| formula | space group | system | theory | remark | surface energy [J/m²] |
|---|---|---|---|---|---|
| LaO₃(100) surface | Cmcm, no. 63 | slab thickness = 10.1 Å | HSE06 hybrid DFT | doubtful: it includes the strain energy of another functional's geometry | 1.26 |
| Ti₈Ta(100) surface | I4/mmm, no. 139 | slab thickness = 8.7 Å | r²SCAN+D3(BJ) | - | 2.41 |
| orthorhombic AGS(010) surface | - | slab thickness = 7.9 Å | r²SCAN+D3(BJ)-ATM | - | 0.53 |
| In4AlAs2Sb3 | Imm2 | (100) surface, 6.6 Å film | PET-MAD-S 1.6 (machine-learned potential) | - | 0.55 |
| La₂PdNiCu(110) surface | P2₁/m, no. 11 | slab thickness = 14.1 Å | PET-OMat-S (machine-learned potential) | - | 0.97 |
| ordered Ba₀.₅Ca₀.₅As(112̄0) surface | P6̄m2, no. 187 | slab thickness = 9.4 Å | PET-OMAD-S (machine-learned potential) | - | 0.69 |
| ordered Ba₀.₅Sr₀.₅Cl₂(112̄0) surface | R3̄m, no. 166 | slab thickness = 5.0 Å | MACE-MPA-0 (machine-learned potential) | - | 0.19 |
| Zr6VGa2 | P-62m | (10-10) surface, 13.0 Å film | optB88-vdW | doubtful: it includes the strain energy of another functional's geometry | 1.78 |